Computed values

Formula	Symmetry	System	Theory	Remark	Result
rearranged amorphous InGaZnO4 with OH, then modified by adding 5.2 HF per nm²	-	recoil ejection of Zn(OH2) from the surface, outward-normal kick to the whole Zn(OH2) group, 2 Zn-O and 2 Zn-F bonds to the surface, Zn 2.09 Å below the highest atom, 1.16 nm² cell, 0 K	RPBE on r²SCAN geometries	not checked against measurements; a learned potential made the glass	unrelaxed removal energy of neutral Zn(OH2) (all atoms fixed) 7.90 eV
WCl5 on the bare GaAs(110) surface	-	molecularly adsorbed at 0.74 per nm²	r²SCAN+rVV10	-	minimum W-As distance between adsorbate W and surface As 2.68 Å; minimum Cl-Ga distance between adsorbate Cl and surface Ga 2.51 Å; largest change in d(W–Cl) from the free to the adsorbed molecule 0.155 Å
amorphous phase of In-Ga-Zn-O with 1:3:6 cation stoichiometry	-	O atom (neighbours Ga at 1.86 Å (which has 4 O), Zn at 2.02 Å (4 O), Zn at 2.03 Å (4 O), Zn at 2.11 Å (4 O)), sample 8, generated by quenching, no defect introduced, smeared by 1 eV, energy axis anchored to the peak position measured for ZnO	LAK with a full core hole on r²SCAN geometries	such values missed their lab check; a learned potential made the glass	onset energy of the oxygen K-edge NEXAFS spectrum at the 0.25 Mb level 532.65 eV; centroid energy of the O K-edge absorption spectrum between 528 and 548 eV 538.53 eV; 1st peak energy in O K-XANES (of 3 peaks) 534.7 eV; E_peak (O K-edge XAS, 2nd of 3 peaks) 536.7 eV; position of the 3rd of 3 oxygen K-edge X-ray absorption peaks 545.3 eV
monoclinic HfO2	P2_1/c	Ti–N complex (Ti_Hf–N_i), spin-polarized, total moment 0 μB at charge state +3 and 1 μB at charge state +2, not the lowest-energy structure but a metastable one at charge state +2	HSE	it has rearranged away from the named sites; such values missed their lab check	0 K emission peak width (FWHM) for capture of a CBM electron by the +3 charge state 0.56 eV
3C-CSi	-	Au on the Si site, 3C polytype, charge 0, spin 3/2, about Td symmetry, nucleus: Si with 4 C at 1.89 Å, 4.36 Å from the atom with the most spin, mean of 6 alike	PBEsol on HSE06 geometries	the isotropic part lacks core polarization	isotropic ²⁹Si hyperfine parameter A_iso 0.34 MHz; ²⁹Si anisotropic hyperfine parameter b (with A∥ = a + 2b) -0.09 MHz
amorphous phase of In-Ga-Zn-O with 2:1:2 cation stoichiometry	-	O atom (bonded to 2 In, 1 Ga and 1 Zn; 3.61 Å from the defect) at interstitial H (charge +1; as a hydroxyl; nearest metals In at 2.6 Å, Zn at 2.7 Å, In at 2.7 Å, Ga at 2.7 Å and In at 3.0 Å)	HSE06 on r²SCAN geometries	such values missed their lab check; a learned potential made the glass	C_Q (e²qQ/h) of ¹⁷O -3.44 MHz
Ru	P6_3/mmc	Si_Ru-N_i pair, supercell with 96 lattice sites	PBEsol on rescaled r²SCAN geometries	not checked against measurements; the interaction reaches far, so further shells and periodic images may matter; only an order of magnitude, with no vibrational entropy	log₁₀ K_eq for the pairing reaction X + Y ⇌ XY at 100 °C (dilute limit, concentrations normalized per host atom) 6.4; log₁₀ K_eq for the pairing reaction X + Y ⇌ XY at 400 °C (dilute limit, concentrations normalized per host atom) 3.9
gaseous V(NCO)4	-	name: tetrakis(isocyanato)vanadium	G0W0@ωB97X-D3(BJ)//ωB97X-D3(BJ)	not checked against measurements	BE of occupied level 7 (levels counted from the highest, degeneracies grouped) 16.3 eV; BE of occupied level 8 (levels counted from the highest, degeneracies grouped) 16.4 eV; BE of occupied level 9 (levels counted from the highest, degeneracies grouped) 16.9 eV; BE of occupied level 10 (levels counted from the highest, degeneracies grouped) 17.3 eV; BE of occupied level 11 (levels counted from the highest, degeneracies grouped) 18.1 eV; BE of occupied level 12 (levels counted from the highest, degeneracies grouped) 18.5 eV
C2H6 on GaN(0001) where each top Ga atom carries either NH2 (three in four) or NH3 (one in four)	-	molecularly adsorbed at 0.95 per nm²	r²SCAN+rVV10	the slab has an unscreened polarization field	shortest nonbonded H···N distance between adsorbate H and surface N 2.75 Å; largest change in d(C–H) from the free to the adsorbed molecule 0.002 Å; maximum change in C–C bond length upon adsorption 0.001 Å
first transition state in the aqueous cleavage of the Si-O bond of Si(OSiH3)2(OH)-OH (a cluster model of SiO2) by F⁻ with NH4⁺	-	3 further explicit waters, etchant at 1 mol/L, its parts already together, associative path; at this point: Si-F forms	ωB97M-V/SMD//B3LYP-D4	-	Wiberg bond index of the Si–O bond to the leaving group 0.73; central Si atomic charge (IAO) 1.89 e; IAO-derived partial atomic charge on the O being displaced -0.91 e; Si-F Wiberg bond order (forming bond) 0.26
NbP	I4_1md	free-standing (112) nanofilm (thickness 0.66 nm), non-symmetric slab, 6 layers of atoms, niobium-terminated upper face decorated with ordered fluorine adatoms at an areal density of 3.4 nm⁻²	PBEsol on rescaled r²SCAN geometries	functionals differ widely on its moments	maximum atomic magnetic moment 0.00 μB
bare Mo(110)	-	Nb atom (in Cl2Nb; bonded to 2 Cl, and to 4 Mo of the surface) of reacted NbCl5 (split into Cl2Nb (on Mo) and 3 × Cl (on Mo)), coverage 0.89 per nm²	PBEsol ΔSCF on r²SCAN+rVV10 geometries	its lab check passed, but had no case like this; its calibration, in a metal, may not carry over; other products may be lower; less sure for a transition metal in a compound	E_B(Nb 3d5/2) (E_F = 0, calibrated to one experimental line) 203.28 eV
alpha-Al2O3	-	C–Mg complex (C_O–Mg_Al), charge -1, spin 1, about C1 symmetry, nucleus: Al with 5 O at 1.85 to 1.99 Å and 1 C at 2.07 Å, 2.07 Å from the atom with the most spin	HSE	the isotropic part lacks core polarization	principal ²⁷Al hyperfine coupling of smallest magnitude 32.0 MHz; principal ²⁷Al hyperfine coupling of second-largest magnitude 32.3 MHz; largest-magnitude principal value of the ²⁷Al hyperfine tensor 51.0 MHz
amorphous Ga-Zn oxide (Ga:Zn = 1:1)	-	Zn atom (bonded to 4 O; 2.69 Å from the defect) at interstitial H (charge +1; as a hydroxyl; nearest metals Zn at 2.3 Å, Ga at 2.3 Å, Zn at 2.4 Å, Ga at 2.6 Å and Ga at 2.6 Å)	r²SCAN	such values missed their lab check; a learned potential made the glass; the sign means little, as η is near 1	C_Q(⁶⁷Zn) 28.8 MHz; quadrupole asymmetry parameter η 0.91
unsupported (101) nanosheet comprising 6 cationic layers of t-Hf0.5Zr0.5O2 (P42/nmc)	-	indexed on a 3.6 × 3.6 × 5.2 Å cell, Hf and Zr in alternate planes, with 2 H2O taken up on each face, doped with 1 Sr for Hf and 1 O vacancy per 45 Å² cell, dopants in the second cation layer at the face with the higher vacuum level before doping	LDA on r²SCAN+rVV10 geometries	the same calculation in r2SCAN+rVV10 missed its lab check; includes a lasting rearrangement of the host	energy of segregation from the centre of the film (negative if favourable) -0.497 eV per Sr
low-cristobalite SiO2(101) with 4.9 single silanol groups per square nanometre	-	reaction O-H* + Sb(NMe2)3 → O-Sb(NMe2)2* + HNMe2 (first ligand exchange), slab model with a 1.63 nm² lateral cell	r²SCAN+rVV10	not checked against measurements	energy of adsorption before reaction, with negative values for bound states -1.06 eV; reaction energy with both reactants and products at infinite separation -1.17 eV; ΔE_rxn from the separated reactants to the adsorbed products, prior to desorption -1.17 eV; energy required to desorb the gaseous product 0.00 eV
IrSi	Pnma	S trapped at a vacancy of Ir	r²SCAN	not checked against measurements	log10 of the vacancy concentration per host atom required to trap 50% of the S at 100 °C -31.6; log10 of the vacancy concentration per host atom required to trap 50% of the S at 400 °C -17.8; log10 of the vacancy concentration per host atom required to trap 50% of the S at 800 °C -11.5
diamond cubic Si	Fd-3m	Pt on Si's site next to Te on Si's site, in its lowest form at each charge	DD-r²SCAN	-	lowest principal value of the defect elastic dipole, q = +1, Fermi energy at the valence-band maximum (expansion positive) -0.9 eV; middle of the three eigenvalues of the elastic dipole P, charge state q = +1, Fermi level pinned at the VBM, P > 0 for expansion 7.0 eV; P_max(q = +1, E_F = E_VBM), largest eigenvalue of the elastic dipole tensor (positive = expansion) 15.3 eV
a-GaZnO (Ga:Zn = 1:5)	-	Zn atom (bonded to 3 O; to 4 O without the defect; 2.73 Å from the defect) at interstitial H (charge -1; as a hydroxyl; nearest metals Zn at 2.2 Å, Zn at 2.3 Å, Zn at 2.3 Å, Zn at 2.4 Å and Zn at 2.5 Å)	r²SCAN	not checked against measurements; a learned potential made the glass; it may ionize in a larger cell; metals trap two of the electrons, and in HSE06 such forms are almost never as stable as charge +1; without the cell's charged background, about 0.2 eV higher per unit of positive charge; with the core hole its sign may differ	initial-state ΔBE(Zn 1s) vs. the Zn mean in the defect-free film -0.09 eV; initial-state Zn 1s core-level binding energy shift relative to the same atom in the defect-free structure 0.05 eV
bare W(110) slab	-	Al atom (in C4H10AlO; bonded to O and C, and to 2 W of the surface) of the adsorbed product of the step AlMe2(OiPr) → AlMe(OiPr)* + Me*, at a coverage of 0.88/nm²	r²SCAN on r²SCAN+rVV10 geometries	the product may have lower forms	ground-state QTAIM charge of Al 1.78 e; Al Bader charge (core-hole state, incl. hole charge) 0.96 e; adsorbate's uptake of Bader electrons in response to core ionisation (overstates the charge transfer) 1.65
the gas-phase oxidative addition NbHCp2 + HI → NbH2Cp2I	-	-	PW6B95-D3(BJ) on a saddle from the learned potential OrbMol-v2	not checked against measurements; DFT didn't confirm this saddle	triplet-path TS energy relative to the isolated reactants (electronic, no ZPE) 92.8 kJ mol⁻¹
P on Si's site near the interface of SiO2 on the polar faces of 4H-SiC	-	0.8 Å into the 4H-SiC from interface 1, the Si face, (0001), of 4H-SiC against SiO2	HSE	one site in one model; this method missed its lab check	+1/-1 CTL referenced to the 4H-SiC VBM 2.81 eV
free-standing (-111) slab of monoclinic (P21/c) ZrO2 with 6 cation layers	-	with 2 H2O taken up on each face, doped with 1 Si for Zr per 44 Å² cell, dopants in the outermost cation layer	LDA on r²SCAN+rVV10 geometries	not checked against measurements; includes a lasting rearrangement of the host	Si solution energy E_sol (α-cristobalite as source, monoclinic ZrO2 as by-product) 0.284 eV per Si
the gas-phase abstraction Ir(Me-amd)(CO)2 + Cl → Ir(CH3NC(CH2)NCH3)(CO)2 + HCl	-	Me-amd: N,N'-dimethylacetamidinate	ωB97X-D3(BJ)	-	Hirshfeld charge of Ir in the first product 0.07 e; d(Cl–H) of the new bond in the second product 1.28 Å; Cl–H Mayer bond order in the second product (new bond) 0.99; Hirshfeld charge on Cl in the second product -0.13 e
atomic N adsorbed on bare NiO(100)	-	coverage 0.73 per nm²	rev-vdW-DF2//r²SCAN+rVV10	not checked against measurements; no Hubbard U; a bond of the surface opens	adsorption energy (negative if bound) -3.85 eV; E_ads (vs. ½ N2) 1.30 eV
2H-Se2W	-	N–O complex (N_Se–O_Se), 2H polytype, at the measured lattice, charge -1, C3v symmetry, local vibrational mode: the 2nd highest of 5, 2-fold degenerate	RPBE	-	harmonic wavenumber 539 cm⁻¹
Cl diffusion in fcc Cu (bulk)	-	-	GGA-PBEsol	the same calculation in r2SCAN missed its lab check	Q_d, including any defect formation 1.60 eV
monoclinic O2Zr	-	Mn on the Zr site, charge 0, spin 3/2, about C1 symmetry, nucleus: Zr with 7 O at 2.04 to 2.26 Å, 3.12 Å from the atom with the most spin	DD-PBE0 on HSE06 geometries	not checked against measurements	⁹¹Zr nuclear quadrupole coupling constant (NQCC) -20.0 MHz
amorphous phase of In-Ga-Zn-O with 3:2:1 cation stoichiometry	-	O atom (bonded to 2 In and 2 Ga at 1.87 to 2.46 Å), quenched, defect-free, sample ID 3	r²SCAN	such values missed their lab check; a learned potential made the glass; the sign means little, as η is near 1	C_Q (e²qQ/h) of ¹⁷O 3.40 MHz; quadrupole asymmetry parameter η 0.96
substitutional F on the O site in amorphous In-Ga-O (In:Ga = 1:2)	-	mean value over the sites	HSE	a learned potential made the glass; not checked against measurements; a lower hop is often missed; one hop doesn't show how mobile it is; the sites that gave a value needn't be typical	smallest single-hop migration energy barrier for F at charge +1 1.73 eV
amorphous Si3N4 with 4.3 NH2 and 4.3 NH per nm²	-	etch step (*N)2SiF2 + HCl(g) → (*N)SiClF2 + *NH (HCl breaking the Si-N back bond; once the site has reacted with 1 HF), at the Si that starts bonded to F at 1.59, F at 1.60, N at 1.71 and N at 1.73 Å, whose 1.71 Å bond breaks, 1.16 nm² cell	HSE06-D3(BJ)//r²SCAN+rVV10	not checked against measurements; one patch of a glass that a learned potential made; one site of one small amorphous model; the surface is metastable, as it has a lower form	reaction energy from separated reactants to product at the most favorable site found -0.97 eV
2-atom W cluster on bare hexagonal La2O3(0001)	-	no reaction with the surface	r²SCAN+rVV10	this method missed its lab check	energy change on going from the flat-lying to the heaped or upright form 1.93 eV